At the DFT-r2SCAN level, Mn6Ni16P7 [Fm-3m] shows a modulus of rigidity (G) of 101 GPa and a Young's modulus (Y) of 258 GPa.

At the DFT-r2SCAN level, KLiTiF6 [Pnma] shows a ρ of 2.79 g/cm3, a formation energy ΔEcp relative to the most competing phases of 2 meV atom⁻¹ and a cohesion energy of 4.89 eV atom⁻¹.

According to DFT-r2SCAN, NaO6SbSr3 [R-3c] has a modulus of rigidity (G) of 57 GPa and a Young's modulus (Y) of 144 GPa.

At the DFT-r2SCAN level, the Co4Fe5Ge(510) surface [C2/m] shows a WF of 4.8 eV.

At the r2SCAN+rVV10 level, Ag2Ba2HfSe5 [C2/m] shows a ΔHf of -1.5 eV atom⁻¹.

According to r2SCAN+DMFT at 600 K with a fixed double counting, paramagnetic, Hf4NbSn3 [P-31m] (double counting: fixed, bands: r2scan, kelvin: 600) has a gap in the paramagnetic DMFT spectral function of 0.0 eV, a DMFT mass enhancement of 1.03 and an instantaneous local moment from dynamical mean-field theory of 1.691 μ_B.

At the DFT-r2SCAN level, NTiV2 [P4/nmm] shows a ΔHf of -1.0 eV atom⁻¹.

According to DFT-r2SCAN, the C4RuSc3(112) surface [Immm] has an E_surf of 1.7 J/m2.

At the r2SCAN+rVV10 level, La2SnTe [C2/c] shows a ΔHf of -1.4 eV atom⁻¹.

According to HSE06 without dispersion (on r2SCAN+rVV10's structures), OSb2Se2 [C2/m] (scheme: MBD-FI, parts: layers) has an E_exf (HSE06, no dispersion) of 3.9 meV/Å².

According to DFT-HSE06, O13Pb4Sb2Ti2 [P1] has a computed bandgap energy of 2.4 eV.

According to AFQMC on the volume (against r2SCAN), ClKO4 [Pnma] has an auxiliary-field quantum Monte Carlo correction to the volume of -2.9 %.

At the DFT-r2SCAN level, Cr2VO6 [P42/mnm] shows a net spin moment of 0.6 μB per atom.

At the r2SCAN+rVV10 level, chalcopyrite AgGaTe2 shows a modulus of rigidity (G) of 17 GPa and a Young's modulus (Y) of 47 GPa.

According to r2SCAN+rVV10, the (11-22) surface of BaBi2O6 [P-31m] has an E_surf of 0.9 J/m2.

According to r2SCAN+rVV10, the In7Te(111) surface [Fm-3m] has an E_surf of 0.4 J/m2.